Simulation summary

According to DFT-r2SCAN, Hf₄SnC₂P (No. 187) has a width of the hyperbolic region of 0.00 eV and an interband ε_2 averaged over 800–2500 nm of 27.